Simulation summary

1. RhCu4Zn5 in P4/mmm: r2SCAN per-atom electron population of the occupied Rh(4d) states 8.8, occupied Rh 4d band center relative to the Fermi level -2.38 eV, per-atom electron population of the occupied Cu(3d) states 9.8, occupied Cu 3d band center relative to the Fermi level -3.42 eV, per-atom electron population of the occupied Zn(3d) states 10, occupied Zn 3d band center relative to the Fermi level -7.62 eV
2. Ba2HCl2F in P4/nmm: r2SCAN per-atom electron population of the occupied F(2p) states 5.8, mean energy of the filled fluorine 2p states measured from the valence band edge -3.63 eV
3. AgPdSbTe₃ in #62: r2SCAN+rVV10 per-atom electron population of the occupied Ag(4d) states 9.8, occupied Ag 4d band center relative to the Fermi level -4.89 eV, per-atom electron population of the occupied Pd(4d) states 9.2, occupied Pd 4d band center relative to the Fermi level -3.71 eV, per-atom electron population of the occupied Sb(5s) states 1.9, occupied Sb 5s band center relative to the Fermi level -9.20 eV
4. AgO₈Te₂Y in #82: r2SCAN per-atom electron population of the occupied Ag(4d) states 9.9, mean energy of the filled silver 4d states measured from the valence band edge -0.88 eV, per-atom electron population of the occupied Y(4d) states 1.1, mean energy of the filled yttrium 4d states measured from the valence band edge -4.45 eV, per-atom electron population of the occupied Te(5s) states 0.7, mean energy of the filled tellurium 5s states measured from the valence band edge -10.06 eV
5. GaIn₃Sn₃ in #2: r2SCAN per-atom electron population of the occupied In(5s) states 1.3, occupied In 5s band center relative to the Fermi level -4.84 eV, per-atom electron population of the occupied In(5p) states 1.7, occupied In 5p band center relative to the Fermi level -3.62 eV, per-atom electron population of the occupied Ga(4s) states 1.3, occupied Ga 4s band center relative to the Fermi level -5.54 eV
6. GaPd₈ in #139: r2SCAN per-atom electron population of the occupied Pd(4d) states 9.3, occupied Pd 4d band center relative to the Fermi level -2.60 eV, per-atom electron population of the occupied Ga(4s) states 1.1, occupied Ga 4s band center relative to the Fermi level -7.15 eV, per-atom electron population of the occupied Ga(4p) states 2.0, occupied Ga 4p band center relative to the Fermi level -3.88 eV
7. NbPt₂Rh₆ in #12: r2SCAN per-atom electron population of the occupied Nb(4d) states 4.0, occupied Nb 4d band center relative to the Fermi level -3.22 eV, per-atom electron population of the occupied Rh(4d) states 8.2, occupied Rh 4d band center relative to the Fermi level -2.84 eV, per-atom electron population of the occupied Pt(5d) states 8.8, occupied Pt 5d band center relative to the Fermi level -3.93 eV
8. IrMo₂Pt in #25: r2SCAN per-atom electron population of the occupied Mo(4d) states 5.2, occupied Mo 4d band center relative to the Fermi level -2.83 eV, per-atom electron population of the occupied Ir(5d) states 7.8, occupied Ir 5d band center relative to the Fermi level -3.45 eV, per-atom electron population of the occupied Pt(5d) states 8.7, occupied Pt 5d band center relative to the Fermi level -4.54 eV
9. P₃Si₂Zn in #44: r2SCAN per-atom electron population of the occupied Zn(3d) states 10, occupied Zn 3d band center relative to the Fermi level -8.16 eV, per-atom electron population of the occupied Si(3p) states 2.5, per-atom electron population of the occupied P(3p) states 3.9, occupied P 3p band center relative to the Fermi level -4.80 eV
10. C₄RhSc₃ in #71: r2SCAN per-atom electron population of the occupied Sc(3d) states 1.8, occupied Sc 3d band center relative to the Fermi level -3.18 eV, per-atom electron population of the occupied Rh(4d) states 8.0, occupied Rh 4d band center relative to the Fermi level -3.41 eV, per-atom electron population of the occupied C(2p) states 3.3, occupied C 2p band center relative to the Fermi level -4.63 eV
11. Ge₃Ni₄RhY₂ in #115: r2SCAN per-atom electron population of the occupied Ge(4s) states 1.4, occupied Ge 4s band center relative to the Fermi level -9.41 eV, per-atom electron population of the occupied Ge(4p) states 3.1, occupied Ge 4p band center relative to the Fermi level -3.64 eV
12. AlLiSi₂Sr₂ in #72: r2SCAN per-atom electron population of the occupied Al(3p) states 2.1, occupied Al 3p band center relative to the Fermi level -4.34 eV, per-atom electron population of the occupied Si(3p) states 3.9, occupied Si 3p band center relative to the Fermi level -2.05 eV